compound  space group  system  method  remark  substitutional energy [eV]
AgAu₂InSb₂  P4̄m2, no. 115  Pb-on-Ag substitution, site fraction 1/4  GAM  doubtful: it includes the strain energy of another functional's geometry  0.03